{"formula": "gas-phase dissociative electron attachment e⁻ + Co(vtms)(CO)2(NO) → Co(vtms)(CO)(NO)⁻ + CO", "case": "vtms: vinyltrimethylsilane", "xc": "ωB97M-V//ωB97X-D3(BJ)", "remark": "not checked against measurements; the double hybrid and the other functionals disagree; spin-contaminated", "thermochemical reaction threshold ΔE(0 K) [eV]": -0.20}
{"formula": "rutile SnO2", "case": "nickel in an interstitial position (Ni(i)), defect charge +2, spin moment 2 μB, concentration 1·10²⁰ cm⁻³, neglecting scattering by free electrons and holes", "xc": "r2SCAN + T-matrix and Boltzmann transport", "remark": "this method missed its lab check on dopants that give free carriers; the defect's scattering is probably a little low; leaves out scattering by the defect's spin or reorientation", "mean phonon-defect scattering rate τ⁻¹ at a frequency of 1.5 THz [ns⁻¹]": 2.0, "mean phonon-defect scattering rate τ⁻¹ at a frequency of 2 THz [ns⁻¹]": 7.6, "mean phonon-defect scattering rate τ⁻¹ at a frequency of 3 THz [ns⁻¹]": 68, "mean phonon-defect scattering rate τ⁻¹ at a frequency of 4 THz [ns⁻¹]": 86, "mean phonon-defect scattering rate τ⁻¹ at a frequency of 6 THz [ns⁻¹]": 120, "mean phonon-defect scattering rate τ⁻¹ at a frequency of 8 THz [ns⁻¹]": 120}
{"formula": "Sb2Te3", "case": "Te primary knock-on atom (PKA), Bi2Te3-type, 3 Sb nearest neighbours, 140 atoms, 0 K, lattice fixed at r2SCAN+rVV10, PKA launched about 3° off [0001], 53° away from a bonded neighbour, passing 2.3 Å from the Te atom lying 3.8 Å ahead", "xc": "r2SCAN molecular dynamics", "remark": "not checked against measurements; an atom ends near the limit at which its site counts as vacant", "TDE for Frenkel pair production (PKA or any other atom) [eV]": 11.4}
{"formula": "MgO", "case": "fluorine atom occupying an oxygen lattice site next to a nitrogen atom occupying an oxygen lattice site (F(O)–N(O)), charge +1, spin 1/2, about C2 symmetry, nucleus: Mg with 5 O at 2.05 to 2.11 Å and 1 N at 2.17 Å, 2.17 Å from the atom with the most spin, mean of 2 alike", "xc": "r2SCAN on HSE06 geometries", "remark": "the isotropic part lacks core polarization", "²⁵Mg Fermi contact term a_iso [MHz]": -3.51, "b(²⁵Mg) = (A∥ − a)/2 [MHz]": -1.77}
{"formula": "the gas-phase dissociative ionization e⁻ + S(NMe2)2 → S(NMe2)⁺ + NMe2 + 2 e⁻", "xc": "PBE0-D3(BJ)//ωB97X-D3(BJ)", "remark": "not checked against measurements", "thermochemical reaction threshold ΔE(0 K) [eV]": 9.80}
{"formula": "α-quartz GeO2", "case": "yttrium atom occupying a germanium lattice site next to an oxygen-site vacancy (Y(Ge)–V(O)), charge state +1", "xc": "DFT (r2SCAN)", "atoms-in-molecules (AIM) charge of one germanium atom 3.5 Å from the defect's center [e]": 2.52, "average Bader charge of 2 O atoms 3.7 Å from the defect center [e]": -1.28, "atoms-in-molecules (AIM) charge of one germanium atom 3.7 Å from the defect's center [e]": 2.51, "atoms-in-molecules (AIM) charge of one oxygen atom 3.8 Å from the defect's center [e]": -1.28, "atoms-in-molecules (AIM) charge of one oxygen atom 4.0 Å from the defect's center [e]": -1.28, "atoms-in-molecules (AIM) charge of one oxygen atom 4.7 Å from the defect's center [e]": -1.26}
{"formula": "amorphous In-Zn oxide (In:Zn = 5:1)", "case": "O atom (bonded to 3 In and 1 Zn; 3.71 Å from the defect) at interstitial H (charge -1; as H on metal; nearest metals In at 1.9 Å, In at 2.0 Å, In at 2.8 Å, Zn at 3.0 Å and In at 3.2 Å)", "xc": "LAK on r2SCAN geometries", "remark": "such values missed their lab check; a learned potential made the glass; usually not the lowest form at this charge; includes a lasting rearrangement of the glass", "¹⁷O C_Q [MHz]": 1.83}
{"formula": "a shorted capacitor of polar (Pca21) Hf0.5Zr0.5O2 (001) between Mo(110) electrodes", "case": "8 cation planes thick, ordered alloy, bcc Mo strained to fit the film, abrupt single-domain model, polarization counted from cubic fluorite, with 1/2 F added for each outermost cation at its top interface, polarized away from the top interface", "xc": "PBEsol on r2SCAN+rVV10 geometries", "remark": "not checked against measurements", "normal component of the electric field within the film (negative if directed against the polarisation) [MV/cm]": 1.3}
{"formula": "tetragonal NbAs", "sg": "No. 109", "case": "freestanding (112) thin film (t = 0.68 nm), 6 atomic planes, different top and bottom terminations (top: Nb), ordered array of 3.2 N adatoms per nm² on the upper surface", "xc": "RPBE on rescaled r2SCAN geometries", "remark": "this method missed its lab check on elements' work functions", "work function Φ averaged over both faces [eV]": 4.52}
{"formula": "cyclo[CCHCHCHCH](ads) → cyclo[CCCHCHCH](ads) + H(ads) over Al/Cu-terminated θ-CuAl2(101)", "xc": "harmonic transition-state theory on r2SCAN+rVV10//rev-vdW-DF2", "remark": "the same calculation in rev-vdW-DF2 missed its lab check on barriers", "base-10 logarithm of the forward reaction rate constant in s⁻¹ at 200 °C": 0.2, "base-10 logarithm of the forward reaction rate constant in s⁻¹ at 300 °C": 2.4, "base-10 logarithm of the forward reaction rate constant in s⁻¹ at 400 °C": 4.0, "log10 kb (s⁻¹ per site, unit coverages) at 300 °C": 2.1}
{"formula": "CH3CH2OH* → CH3CHOH* + H* on Ru(0001) already carrying 2.0 × 10¹⁴ CH2CHCHCH2/cm²", "case": "simulation cell of 1.02 nm² in the surface plane", "xc": "optB88-vdW//rev-vdW-DF2", "remark": "the same calculation in rev-vdW-DF2 missed its lab check on clean surfaces' barriers; any barrier to entering the layer is left out", "saddle-point energy with respect to the gaseous reactant [eV]": 0.11}
{"formula": "LiF(100)", "case": "ligand transfer F* + Si(CH3)3(OCH3) → OCH3* + SiF(CH3)3, which hands OCH3 to a top Li atom (originally bonded to 5 F), 1.18 nm² cell", "xc": "r2SCAN+rVV10", "remark": "not checked against measurements", "E_ads before reaction (negative = bound) [eV]": -0.57, "ΔE_rxn (separated reactants → separated products, lowest-energy surface configuration found) [eV]": 0.47}